[DFT (LDA)] InPd2Ti2 in P4/mbm, (100) slab, film 14.7 angstroms in thickness: density of states N(E) averaged over approximately EF ± 0.2 eV = 1.118 states/eV per atom
[r2SCAN+SOC] Ca4Au5In in P4/mmm, (110) surface, 5.0 Å film (remark: doubtful): density of states N(E) averaged over approximately EF ± 0.2 eV = 0.527 states/eV per atom
[DFT-r2SCAN] W2ReS4Se2 in Cm, sheet, 2 layers: density of states N(E) averaged over approximately EF ± 0.2 eV = 0.485 states/eV per atom
[HSE12s] Sc4Au2CuGa in R-3m, (11-20) surface, 4.7 Å film: density of states N(E) averaged over approximately EF ± 0.2 eV = 0.613 states/eV per atom
[DFT-r2SCAN] N4Nb2TaV in P3m1: density of states N(E) averaged over approximately EF ± 0.2 eV = 0.093 states/eV per atom, Voigt–Reuss–Hill shear modulus = 236.7 GPa, Hill-averaged Young's modulus = 575.6 GPa, C11 = 620.7 GPa, C12 = 203.9 GPa, C13 = 140.3 GPa
[DFT-PBEsol] NiRhSb2Ti2 in R3m, (11-20) slab, film 6.3 angstroms in thickness: density of states N(E) averaged over approximately EF ± 0.2 eV = 0.687 states/eV per atom
[DFT (LDA)] PtSe3TaTe in Cm, two-dimensional crystal, 3 ML: density of states N(E) averaged over approximately EF ± 0.2 eV = 0.563 states/eV per atom
[DFT-r2SCAN] Al3IrLa in I4mm, (100) slab, film 6.4 angstroms in thickness: density of states N(E) averaged over approximately EF ± 0.2 eV = 0.663 states/eV per atom
[HSE06+D3(BJ)] SnTe4Zr in P2/m (remark: doubtful): density of states N(E) averaged over approximately EF ± 0.2 eV = 0.258 states/eV per atom
[DFT-HSE06] Al2AuZr2 in P4/mbm, (100) slab, film 16.4 angstroms in thickness: density of states N(E) averaged over approximately EF ± 0.2 eV = 0.306 states/eV per atom
[DFT-PBEsol] YZn2Zr in P4/mmm, (110) slab, film 9.6 angstroms in thickness: density of states N(E) averaged over approximately EF ± 0.2 eV = 0.951 states/eV per atom
[BEEF-vdW] ThCr2Si2-type Fe2Ge2Tb in I4/mmm, (100) slab, film 7.9 angstroms in thickness: density of states N(E) averaged over approximately EF ± 0.2 eV = 1.302 states/eV per atom, spin polarization P close to the Fermi level = -56.02 %, maximum site-projected spin moment = 5.631 μ_B
[DFT-PBEsol] Al2Pt3ZnZr3, (010)-oriented film, thickness ≈ 12 Å, indexed as {10-10} in the underlying hexagonal cell: density of states N(E) averaged over approximately EF ± 0.2 eV = 0.712 states/eV per atom
[HISS] Al5Ni3Ru2 in Cmmm, (100) slab, film 8.1 angstroms in thickness: density of states N(E) averaged over approximately EF ± 0.2 eV = 0.322 states/eV per atom
[DFT-HSE06] BPt2Rh4Sc2 in I4/mmm, (101) slab, film 13.8 angstroms in thickness: density of states N(E) averaged over approximately EF ± 0.2 eV = 0.646 states/eV per atom
[DFT-r2SCAN] Al3NiTa2 in P6_3/mmc, (10-10) slab, film 8.8 angstroms in thickness: density of states N(E) averaged over approximately EF ± 0.2 eV = 0.621 states/eV per atom